DFT results

formula & symmetry & functional & average volume per atom [A^3/atom] \\
\hline
Pt6Zn5Ge & Immm, no. 71 & r2SCAN & 14.4 \\
Ni2Zn3Si & Fd-3m, no. 227 & r2SCAN & 12.4 \\
La4AuGa & P21/m, no. 11 & r2SCAN & 30.4 \\
CuIrF6 & C2/c, no. 15 & r2SCAN+U & 12.1 \\
Ag2CuGaF6 & P21/c & r2SCAN & 12.7 \\
BaYAlS4 & P21/m, no. 11 & r2SCAN+rVV10 & 24.5 \\
CaPd5In2 & Immm, no. 71 & r2SCAN & 19.0 \\
Tl2Cu2S3 & Pnma & r2SCAN & 22.1 \\